Simulation summary

r2SCAN+rVV10//rev-vdW-DF2 predicts that the surface reaction SiCl4* → SiCl3* + Cl* over CoSi(100) (Co/Si termination) at an iPr-amd coverage of 1.3 per nm² (1.56 nm² cell, iPr-amd: N,N'-diisopropylacetamidinate) (remark: the same calculation in rev-vdW-DF2 missed its lab check on clean surfaces' barriers; DFT didn't follow the whole path; the slab's lower magnetic state isn't used; the clean surface's cell may differ in width) has an ETS(covered) − ETS(clean), both relative to the gas phase of 0.07 eV. TASK on r2SCAN+rVV10 geometries predicts that ferroelectric orthorhombic (Pca2_1) Hf0.5Zr0.5O2(111) sandwiched between short-circuited Rh(111) electrodes (6 cation planes thick, ordered alloy, fcc Rh strained to fit the film, abrupt single-domain model, polarization counted from cubic fluorite, with 1/2 O removed for each outermost cation at its top interface) (remark: not checked against measurements) has a change in mean electron barrier of both interfaces on polarization reversal (Pup − P_down) of -0.04 eV. r2SCAN+rVV10 gives α-In2Se3-type monolayer Ga2S2Se (S-Ga-S-Ga-Se, bottom to top) (relaxed from a polar start, fourfold metal below and sixfold above) (remark: not checked against measurements) a valence band maximum at the Γ point with respect to the top-surface vacuum level of -6.349 eV and a Γ-point CB edge position vs. top vacuum level of -4.917 eV. DFT (r2SCAN) gives a Zn atom (bonded to 4 O; 3.65 Å from the defect) (the lower in coupling of 2 such) at an O vacancy (charge +2; the missing O was bonded to 1 In and 3 Zn; nearest metals Zn at 1.9 Å, Zn at 2.3 Å, Zn at 2.4 Å, In at 2.5 Å and In at 3.3 Å) in a-In-Zn-O (cation ratio In:Zn = 2:1) (remark: such values missed their lab check; a learned potential made the glass; the sign means little, as η is near 1) a nuclear quadrupole coupling constant C_Q of ⁶⁷Zn of 14.2 MHz and an EFG asymmetry parameter η of 0.95. r2SCAN+rVV10 gives the reaction O-Co(C5H5)* + HCOOH → O-Co(O2CH)* + CpH (co-reactant's ligand exchange; following O-H* + CoCp2 → O-Co(C5H5)* + CpH; the grafted Co is bonded to one O and one OH of the surface) on α-cristobalite SiO2(101) with single silanols (one OH per surface Si) at 4.9 per nm² (1.63 nm² cell) (remark: the reference surface isn't in its lowest form) a Bader charge of the reacting Co atom at the transition state of 1.20 e and a Bader charge of the reacting H atom at the transition state of 0.40 e. optB88-vdW//rev-vdW-DF2 gives IrO(CH2CHCH2)* → Ir(CH2CHCH2)* + O* on Ir(100) (remark: the same calculation in rev-vdW-DF2 missed its lab check) an activation energy from the adsorbed reactant of 0.68 eV. BEEF-vdW on rev-vdW-DF2 geometries gives an ordered monolayer of the amine C4H11N (R-NH2 → RNH2*, R = butyl) on clean rutile TiO2(110) (3.49 molecules per nm², 2 per cell) (remark: not checked against measurements; sensitive to the slab's thickness) an energy of reaction per attached molecule starting from the unfunctionalised substrate and the gas (negative if downhill) of -1.00 eV. DFT (r2SCAN) predicts that a vacancy of Hf next to interstitial H in HfO2 [Pca21] (charge -1, C1 symmetry, local vibrational mode: the 3rd highest of 3, mainly a stretch of O-O) (remark: its lab check passed, but had no case like this) has an isotopic shift in harmonic frequency when the defect's ¹⁶O is replaced by ¹⁸O of -25.4 1/cm and a harmonic mode shift Δν upon ¹⁸O labeling of one ¹⁶O site 1.49 Å away from the defect O of -22.1 1/cm.